Simulation summary

1. AlB2-type VB2 [P6/mmm], -1% biaxial strain in the (0001) plane: BLYP (remark: without LO-TO splitting) ω_max(Γ) 910 cm⁻¹
2. CoCu3Al8 [C2]: PBEsol electronic DOS in a window of about ±0.4 eV centered on the Fermi energy 0.391 states/eV per atom
3. Bi1 Se4 Ta1 [Cm, monoclinic], -1% isotropic strain within the (100) plane: optB88-vdW electronic DOS in a window of about ±0.2 eV centered on the Fermi energy 0.329 states/eV per atom, E(ε) − E(0) 1.714 meV per atom, ⟨σ_∥⟩ (tension positive) -1.041 GPa
4. C1 Mo3 N3 Ti1 [P3m1, trigonal]: vdW-DF-cx volume per atom 9.9 Å^3/atom
5. Co2 Fe3 V3 [P-4m2, tetragonal], +1% isotropic strain within the (001) plane: MACE-MPA-0 (machine-learned potential) volume per atom 12.0 Å^3/atom
6. C1 N1 Nb1 Ta1 [Pmm2, orthorhombic], -1.2% isotropic strain within the (010) plane: PET-OMat-S (machine-learned potential) volume per atom 11.1 Å^3/atom
7. C1 N1 Ti1 V1 [P4/mmm, tetragonal]: GFN1-xTB (tight binding) frequency of the lowest Γ-point optical mode (negative values denote imaginary frequencies) 234.7 cm⁻¹
8. Ge3Si [P3m1], +3.6% uniaxial strain along [11-20]: r2SCAN E(ε) − E(0) 12.71 meV per atom, uniaxial stress σ (positive in tension) 4.809 GPa
9. H3 Ru1 [R-3c, rhombohedral]: r2SCAN magnetic moment 0.22 μB per atom
10. P2 Sr1 Zn2 [P-3m1, trigonal]: AM05 volume per atom 20.0 Å^3/atom
11. Ge1 O6 Sn1 Zn2 [R3, rhombohedral]: PBE (remark: doubtful) ε_∞ (isotropic average) 5.024, direction-averaged n(0) 2.241
12. Al1 Li1 S2 [P3m1, trigonal], -3% isotropic strain within the (0001) plane: WC E(ε) − E(0) 13.20 meV per atom, ⟨σ_∥⟩ (tension positive) -3.542 GPa
13. Al1 As1 In1 Sb1 [R3m, rhombohedral], constrained to the GaAlAsSb lattice: PBE mean distance to the closest neighbouring atom 2.507 angstrom, average nearest-neighbor distance at the 4-coordinate In site 2.643 angstrom
14. Ge1 N8 Sn5 [Pm, monoclinic]: rev-vdW-DF2 (remark: doubtful: it includes the strain energy of another functional's geometry) formation energy from the elements 0.28 eV atom⁻¹
15. cubic CaTiO3 [Pm-3m, cubic]: PBEsol (remark: without LO-TO splitting) ω_max(Γ) 589 cm⁻¹
16. C1 Ge2 Sn1 Zr2 [I-4m2, tetragonal]: PBE electronic DOS in a window of about ±0.2 eV centered on the Fermi energy 0.423 states/eV per atom
17. Ba3 Gd1 O6 Rh1 [R-3c, rhombohedral]: PBE+U formation energy from the elements -2.86 eV atom⁻¹
18. Co1 Fe1 Ni2 [Pmm2, orthorhombic], +1.6% isotropic strain within the (010) plane: PBEsol magnetic moment 1.39 μB per atom
19. ZrTiV2O8 [C222], -1.5% uniaxial strain along [100]: PBEsol magnetic moment 0.16 μB per atom
20. TaNb3S8 [P2/m]: r2SCAN+D3(BJ)-ATM electronic DOS in a window of about ±0.4 eV centered on the Fermi energy 0.544 states/eV per atom
21. Fe1 O3 Sb1 [R3m, rhombohedral], +1.5% strain applied along the [1-100] axis: PET-OMat-S (machine-learned potential) E(ε) − E(0) -0.629 meV per atom, uniaxial stress σ (positive in tension) -2.386 GPa
22. Ga2 La1 S6 Y1 [R32, rhombohedral], at 15 GPa: PBE lattice parameter a 6.647 angstrom, lattice constant c 14.18 angstrom, ρ_calc 5.138 g/cc, mean distance to the closest neighbouring atom 2.410 angstrom, average nearest-neighbor distance at the 2-coordinate S site 2.344 angstrom
23. Ga1 N1: PBEsol B_0 193 GPa [measured: bulk modulus = 204 GPa (300 K)]
24. Hf1 O6 Pb2 Zr1 [Fm-3m, cubic]: PBEsol (remark: doubtful) directionally averaged hole effective mass (harmonic mean) 0.714 m₀